DFT results

1. monoclinic Zn2Si2SbAs3 in C2: r2SCAN mean bond length at the As site for 4-fold coordination 2.424 Å, mean bond length at the Sb site for 4-fold coordination 2.574 Å
2. monoclinic In5GaAsPSb4 in Cm: r2SCAN mean bond length at the As site for 4-fold coordination 2.646 Å, mean bond length at the P site for 4-fold coordination 2.613 Å
3. orthorhombic In3As2N in Cmc2_1: r2SCAN mean bond length at the As site for 4-fold coordination 2.641 Å
4. In3GaN2As2 in Cm: r2SCAN mean bond length at the As site for 4-fold coordination 2.556 Å
5. Mn2As5P3 in P1: r2SCAN mean bond length at the As site for 4-fold coordination 2.381 Å
6. monoclinic Ga4AsP3 in Cm: r2SCAN mean bond length at the As site for 4-fold coordination 2.422 Å, mean bond length at the P site for 4-fold coordination 2.370 Å
7. triclinic Ru3As7P5 in P1: HSE06 mean bond length at the As site for 4-fold coordination 2.406 Å
8. Al5NAs2PSb in Cm: r2SCAN mean bond length at the As site for 4-fold coordination 2.449 Å, mean bond length at the P site for 4-fold coordination 2.365 Å
9. monoclinic B2AsP in Cm: HSE06 mean bond length at the As site for 4-fold coordination 2.045 Å, mean bond length at the P site for 4-fold coordination 1.981 Å